Simulation summary

| Formula | Space group | Case | Functional | Result |
|---|---|---|---|---|
| MgCd(100) slab | Pmma, no. 51 | MgCd-terminated, with MgCd beneath | DFT-r2SCAN | vertical relaxation of surface magnesium (negative towards the centre of the slab) 0.12 Å; vertical relaxation of surface cadmium (negative towards the centre of the slab) 0.11 Å |
| Sc$_{2}$WO$_{6}$(100) slab | P4$_{2}$/mnm, no. 136 | O-terminated, with 2 O beneath | DFT-r2SCAN | vertical relaxation of surface oxygen (negative towards the centre of the slab) 0.04 Å |
| Al$_{3}$O$_{3}$N(100) slab | Pnma, no. 62 | terminated by half a layer of Al$_{2}$O$_{2}$, with AlON beneath | DFT-r2SCAN | vertical relaxation of surface aluminum (negative towards the centre of the slab) -0.30 Å |
| MgHf2O5 | Cmcm | (100) surface, ending in MgHf2O5 over MgHf2O5 | DFT-r2SCAN | vertical relaxation of surface hafnium (negative towards the centre of the slab) -0.07 Å; vertical relaxation of surface magnesium (negative towards the centre of the slab) -0.17 Å |
| MnGe$_{2}$F$_{6}$(011) slab | P2$_{1}$/c, no. 14 | terminated by half a layer of F, with Ge, half a layer of F and GeF beneath | r2SCAN+U | vertical relaxation of surface fluorine (negative towards the centre of the slab) -0.52 Å |
| Fe$_{5}$Si(10$\bar{1}$0) slab | P$\bar{3}$m1, no. 164 | terminated by 2 Fe, with FeSi beneath | DFT-r2SCAN | vertical relaxation of surface iron (negative towards the centre of the slab) -0.09 Å |
| K2SnCl4·H2O | Pnma | (100) surface, ending in 2 Cl over H, Sn, HO and 2 K | DFT-r2SCAN | vertical relaxation of surface chlorine (negative towards the centre of the slab) -0.03 Å |
| Sr$_{6}$GaN$_{5}$(10$\bar{1}$1) slab | P6$_{3}$/mcm, no. 193 | terminated by half a layer of GaN, with Sr beneath | DFT-r2SCAN | vertical relaxation of surface gallium (negative towards the centre of the slab) -0.33 Å; vertical relaxation of surface nitrogen (negative towards the centre of the slab) -0.22 Å |
| Ba$_{3}$Ga$_{4}$Si$_{2}$(20$\bar{1}$) slab | C2/m, no. 12 | Ga-terminated, with Ba beneath | DFT-r2SCAN | vertical relaxation of surface gallium (negative towards the centre of the slab) -0.05 Å |
| CePdGa$_{3}$(101) slab | Cmcm, no. 63 | Ga-terminated, with CePdGa beneath | DFT-r2SCAN | vertical relaxation of surface gallium (negative towards the centre of the slab) 0.09 Å |
| Mn4Co3 | R-3 | (10-11) surface, ending in half a plane of Mn over Mn and Co | DFT-r2SCAN | vertical relaxation of surface manganese (negative towards the centre of the slab) 0.22 Å |
| ErIrGe$_{2}$(001) slab | Immm, no. 71 | terminated by half a layer of Er, with 2 Ge beneath | DFT-r2SCAN | vertical relaxation of surface erbium (negative towards the centre of the slab) -0.46 Å |
| Sc$_{4}$SiSe$_{3}$(100) slab | I4/mmm, no. 139 | Sc$_{4}$SiSe$_{3}$-terminated, with Sc$_{4}$SiSe$_{3}$ beneath | DFT-r2SCAN | vertical relaxation of surface silicon (negative towards the centre of the slab) 0.13 Å; vertical relaxation of surface selenium (negative towards the centre of the slab) 0.14 Å |
| ε-Bi2O3 | Pccn | (010) surface, ending in O over Bi | DFT-r2SCAN | vertical relaxation of surface oxygen (negative towards the centre of the slab) 0.00 Å |
| BiInTe2 | R-3m | (10-11) surface, ending in half a plane of In over Te | r2SCAN+rVV10 | vertical relaxation of surface indium (negative towards the centre of the slab) -0.18 Å |
| BaCrN$_{3}$(001) slab | P2$_{1}$/m, no. 11 | N-terminated, with N and Ba beneath | DFT-r2SCAN | vertical relaxation of surface nitrogen (negative towards the centre of the slab) 0.00 Å |